Crystal & Symmetry & Case & Method & Remark & Result \\
\hline
SnGeBi$_4$S$_8$ & #12 & - & rev-vdW-DF2 & - & hole mass (harmonic mean over directions) 0.477 m_e \\
BaTi$_2$O$_5$ (BT2) & #5 & - & r2SCAN+rVV10 & doubtful: it includes the strain energy of another functional's geometry & energy of formation -3.5 eV per atom \\
NaLaHf$_2$O$_6$ & #65 & - & DFT (r2SCAN) & doubtful & hole mass (harmonic mean over directions) 1.571 m_e \\
SnO (tin(II) oxide) & - & two-dimensional crystal, ε$_{biax}$ = +2% in plane & PBEsol+SOC & - & theoretical smallest direct gap 2.680 eV \\
Pt3Zn & Pm-3m & on the lattice of Ag3Zn & DFT (PBE) & - & mean distance to the nearest neighbour 2.890 Å; mean distance from the Pt site to its 12 nearest neighbours 2.890 Å \\
Pb$_4$SiIBr$_3$ & #215 & - & DFT-LDA & doubtful & density of states within about 0.2 eV of the Fermi level 0.355 states/eV per atom \\
LaY & #187 & at p = 4 GPa & RPBE & - & density of states within about 0.2 eV of the Fermi level 1.443 states/eV per atom \\
Ba$_2$Hf$_2$O$_5$S & #139 & -2.25% strain along the [110] axis, no transverse cell relaxation & SevenNet-0 (machine-learned potential) & - & energy relative to the unstrained cell 7.418 meV/atom; uniaxial stress, positive in tension -6.669 GPa \\